BeNH (space group P4/nmm, no. 129) / r2SCAN+rVV10 shifted to the HSE06 gap / n(E ⊥ c) at 589 nm 1.81 / refractive index along the c axis at 589 nm 1.76
Li4Ba3Si2N6 (space group C2/m, no. 12) / r2SCAN shifted to the HSE06 gap / RI at 589 nm (38° from the c axis) 2.28 / n(589 nm) at 39° from the a axis 2.41 / refractive index n along [010] at λ = 589 nm 2.47
PbGaBrCl4 (space group C2/m, no. 12) / r2SCAN+rVV10 shifted to the HSE06 gap / refractive index n along [010] at λ = 589 nm 1.83 / n(589 nm) at 24° from the a axis 1.88 / RI at 589 nm (47° from the c axis) 1.92
barium cerium thorium phosphide (Ba3CeTh2P6) (space group C2/m, no. 12) / r2SCAN+rVV10 shifted to the HSE06 gap / refractive index n along [010] at λ = 589 nm 2.92 / n(589 nm) at 6° from the a axis 2.97 / n (λ = 589 nm, E nearly ⊥ ab) 2.97
Gd3IO8 (space group Cmcm, no. 63) / r2SCAN shifted to the HSE06 gap / n (E ∥ a, λ = 589 nm) 2.05 / refractive index n along [010] at λ = 589 nm 2.04 / refractive index along the c axis at 589 nm 2.05
KPdF5 (space group C2/c) / r2SCAN shifted to the HSE06 gap / refractive index n along [010] at λ = 589 nm 1.64 / RI at 589 nm (16° from the c axis) 1.67 / n(589 nm) at 54° from the a axis 1.72
TlScGeI6 (space group P312, no. 149) / r2SCAN+rVV10 shifted to the HSE06 gap / n(E ⊥ c) at 589 nm 2.63 / refractive index along the c axis at 589 nm 2.50
HfGeTe3 (space group Pnma, no. 62) / r2SCAN+rVV10 shifted to the HSE06 gap / n (E ∥ a, λ = 589 nm) 4.53 / refractive index n along [010] at λ = 589 nm 2.94 / refractive index along the c axis at 589 nm 4.01
calcium tantalum tungsten nitride (Ca2TaWN5) (space group Cmc21, no. 36) / r2SCAN shifted to the HSE06 gap / n (E ∥ a, λ = 589 nm) 2.97 / refractive index n along [010] at λ = 589 nm 2.90 / refractive index along the c axis at 589 nm 2.60
yttrium silver indium oxide (YAg2InO4) (space group P-3m1, no. 164) / r2SCAN shifted to the HSE06 gap / n(E ⊥ c) at 589 nm 2.22 / refractive index along the c axis at 589 nm 2.12
intermetallic Cs2LiYBi2 (space group Ibam, no. 72) / r2SCAN+rVV10 shifted to the HSE06 gap / n (E ∥ a, λ = 589 nm) 3.42 / refractive index n along [010] at λ = 589 nm 3.19 / refractive index along the c axis at 589 nm 3.59
lutetium chloride (LuCl3) (space group C2/m, no. 12) / r2SCAN+rVV10 shifted to the HSE06 gap / n(589 nm, E ⊥ ab) 1.77 / n (E ∥ a, λ = 589 nm) 1.79 / refractive index n along [010] at λ = 589 nm 1.80